First-principles data

When orthorhombic W-Ir compound WIr2 [Cmcm, orthorhombic] is calculated with r2SCAN, the volume is 14.6 Å3/atom.
We ran r2SCAN on orthorhombic Bi3GaO6 (bismuth gallium oxide) [Cmc2_1, orthorhombic] and found that its volume is 15.4 Å3/atom.
When rhombohedral Ti-Ru-Al compound Ti6Ru7Al [R-3, rhombohedral] is calculated with r2SCAN, the volume is 14.2 Å3/atom.
We ran r2SCAN on hexagonal Ba3Pt2ZnSi3 (barium platinum zinc silicide) [P-62m, hexagonal] and found that its volume is 26.1 Å3/atom.
When orthorhombic Pb3CdRu4O14 (lead cadmium ruthenium oxide) [Pmna, orthorhombic] is calculated with r2SCAN, the volume is 12.3 Å3/atom.
When tetragonal Mn-Fe-Hg compound Mn4Fe6Hg3 [P-4m2, tetragonal] is calculated with r2SCAN, the volume is 15.2 Å3/atom.
When TiMoN2 [Pmm2] is calculated with OFR2, the volume is 9.7 Å3/atom.
When rhombohedral Y2GeTe4 [R-3m, rhombohedral] is calculated with r2SCAN+D4, the volume is 32.7 Å3/atom.